Calculated properties

Task: estimate the HSE06 on r2SCAN geometries result for an O atom (bonded to 2 In and 1 Ga; 3.42 Å from the defect) at an O vacancy (charge 0; the missing O was bonded to 1 In and 2 Ga; nearest metals Ga at 1.5 Å, Ga at 1.7 Å, In at 2.4 Å, In at 3.2 Å and Ga at 3.6 Å) in amorphous InGaZnO4 (cooled at 3 K/ps) (remark: such values missed their lab check; a learned potential made the glass).
Answer: NQCC C_Q for ¹⁷O -3.97 MHz

Task: estimate the RPBE//rev-vdW-DF2 result for AlH(CH$_{3}$)$_{2}$F(a) → Al(CH$_{3}$)$_{2}$F(a) + H(a) on the Al-terminated (110) face of Al$_{3}$Ti (remark: this method puts whole depositions too far uphill).
Answer: reaction energy with each species adsorbed separately 0.25 eV

Q: What does PBEsol at r2SCAN's lattice give for the hafnium-oxygen pair (Hf$_{Si}$–O$_{i}$) in quartz (silica) (P3$_{2}$21) (charge -2, C1 symmetry, atom: the defect's O, with 1 Si and 1 Hf as neighbours)?
A: The Einstein frequency along the stiffest axis (all other atoms fixed) is 775 cm-1.

Q: What does r²SCAN give for Sc-doped wurtzite GaN with Sc on 25% of cation sites, confined to alternate (0001) planes (relaxed lattice, Ga$_{36}$Sc$_{12}$N$_{48}$ simulation cell, single ferroelectric domain) (remark: the same calculation in r2SCAN+rVV10 missed its lab check)?
A: The piezoelectric modulus d$_{33}$ is 5.7 pm/V, the piezoelectric modulus d$_{31}$ is -2.4 pm/V, the piezoelectric modulus d$_{15}$ is -3.9 pm/V and the effective thin-film piezoelectric constant d33,f, clamped in plane, along c is 3.82 pm/V.